Task: estimate the r2SCAN + SOC result for AuCuRb₂H₆ [I4/mmm, No. 139].
Answer: bandgap (r2SCAN, SOC included) 1.80 eV

Task: estimate the r2SCAN + SOC result for VInMg₂N₄ [Pmn2₁, No. 31].
Answer: bandgap (r2SCAN, SOC included) 2.67 eV

Task: estimate the r2SCAN + SOC result for SnBa₄S₅ [I4, No. 79].
Answer: bandgap (r2SCAN, SOC included) 2.11 eV

Q: What does r2SCAN + SOC give for AlBa₃N₃ [P6₃/m, No. 176]?
A: The bandgap (r2SCAN, SOC included) is 0.56 eV.

Q: What does r2SCAN + SOC give for KBPO₄F [Cc, No. 9]?
A: The bandgap (r2SCAN, SOC included) is 7.08 eV.

Task: estimate the r2SCAN + SOC result for Cs3GaS3 [C2/m].
Answer: bandgap (r2SCAN, SOC included) 3.24 eV

Task: estimate the r2SCAN + SOC result for KC₂O₄N₅·2H₂O [P1, No. 1].
Answer: bandgap (r2SCAN, SOC included) 2.93 eV

Task: estimate the r2SCAN + SOC result for SnPb₃Br₆Cl₂ [C2/m, No. 12].
Answer: bandgap (r2SCAN, SOC included) 1.77 eV

Task: estimate the r2SCAN + SOC result for C₂₂H₁₅ClN₂ [P1̄, No. 2].
Answer: bandgap (r2SCAN, SOC included) 2.75 eV

Task: estimate the r2SCAN + SOC result for C₁₈H₁₆ClN₃O₂ [P1̄, No. 2].
Answer: bandgap (r2SCAN, SOC included) 3.13 eV

Q: What does r2SCAN + SOC give for C8H7KO2S [P21/c]?
A: The bandgap (r2SCAN, SOC included) is 3.42 eV.

Task: estimate the r2SCAN + SOC result for PaCa₅N₅ [C2/m, No. 12].
Answer: bandgap (r2SCAN, SOC included) 0.00 eV

Task: estimate the r2SCAN + SOC result for Cd₂CaSrF₈ [I4̄m2, No. 119].
Answer: bandgap (r2SCAN, SOC included) 5.06 eV

Task: estimate the r2SCAN + SOC result for C₁₄H₁₆N₂O [P1̄, No. 2].
Answer: bandgap (r2SCAN, SOC included) 2.55 eV

Q: What does r2SCAN + SOC give for C19H15ClN2O [P-1]?
A: The bandgap (r2SCAN, SOC included) is 2.34 eV.

Task: estimate the r2SCAN + SOC result for C₁₇H₁₇NO₄Zn [C2, No. 5].
Answer: bandgap (r2SCAN, SOC included) 3.94 eV